r²SCAN predicts that AuAl [#62] has a bulk modulus of 116 GPa.
r²SCAN predicts that Fe7Ir [#229] has a magnetic moment of 2.50 μB per atom.